DFT results

When gold incorporated on the silver sublattice in Ag₂HgSe₂ (silver mercury selenide) [P1̄] (1 in 14) is calculated with rMS-RPBEl (remark: doubtful: it includes the strain energy of another functional's geometry), the ΔE_sub is 0.00 eV.
When germanium incorporated on the aluminum sublattice in CaCu₂AlS₄ (calcium copper aluminum sulfide) [I4̄2m] (1 in 4) is calculated with DFT-r2SCAN, the ΔE_sub is 1.85 eV.
When aluminum incorporated on the magnesium sublattice in intermetallic MgZr₄Cu [P4/mmm] (1 in 4) is calculated with PET-OMat-S (machine-learned potential), the ΔE_sub is -0.65 eV.
We ran MACE-MPA-0 (machine-learned potential) on Ga substituting for Co in Ru3CoAl4 [P4/mmm] (1 in 4) and found that its ΔE_sub is 0.87 eV.
When selenium incorporated on the arsenic sublattice in AlIn₂As₂Sb [I4̄m2] (1 in 10) is calculated with SG4 (remark: doubtful), the ΔE_sub is -0.21 eV.
When germanium incorporated on the aluminum sublattice (next to 6 Al, 2 Cu, 1 Mo and 3 W) in intermetallic W₃MoCu₂Al₁₀ [P4/mmm] (1 in 20) is calculated with PET-MAD-S 1.6 (machine-learned potential), the ΔE_sub is 0.53 eV.
We ran DFT (LDA) on nitrogen incorporated on the oxygen sublattice (site 2 of 3) in BaO₆Cl₂ [Fdd2] (1 in 24) (remark: doubtful: it includes the strain energy of another functional's geometry) and found that its ΔE_sub is 4.25 eV.
We ran r²SCAN+SOC on arsenic incorporated on the tellurium sublattice in Ti₂Te₃ (titanium telluride) [R3̄] (1 in 18) (remark: doubtful: it includes the strain energy of another functional's geometry) and found that its ΔE_sub is 0.13 eV.
We ran DFT-PBEsol on magnesium incorporated on the bismuth sublattice (3-fold site) in pilsenite (Bi₄Te₃) (1 in 16) and found that its ΔE_sub is 0.41 eV.
When aluminum incorporated on the nickel sublattice (site 1 of 2) in Zr₂Ni₂P₃ (zirconium nickel phosphide) [P1̄] (1 in 8) is calculated with PET-OMat-S (machine-learned potential), the ΔE_sub is 0.96 eV.
When sulfur incorporated on the tellurium sublattice in Ba₂GeTe₂F₂ [P4̄m2] (1 in 8) is calculated with DFT-PBEsol, the ΔE_sub is -0.41 eV.
When lithium incorporated on the silver sublattice in RhAgF₆ (rhodium silver fluoride) [R3̄] (1 in 4) is calculated with PET-OMat-S (machine-learned potential), the ΔE_sub is -3.33 eV.